{"compound": "Mo₂N", "space_group": "#141", "system": "Os atom occupying a Mo lattice site (OsMo)", "method": "DFT (r2SCAN)", "Bader charge of Os [e]": 0.05, "magnetic moment of Os [μB]": 0, "relaxation volume [Å³]": 0.4, "shortest Os-N distance [Å]": 2.07}
{"compound": "AuAl2", "space_group": "Fm-3m", "system": "Os migration by the vacancy mechanism, on Al's site, paired with a vacancy of Al", "method": "DFT (r2SCAN)", "Bader charge of Os (at the transition state) [e]": -2.38, "magnetic moment of Os (at the transition state) [μB]": 0, "relaxation volume (at the transition state) [Å³]": -7.0, "shortest Os-Al distance (at the transition state) [Å]": 2.41, "shortest Os-Au distance (at the transition state) [Å]": 2.99}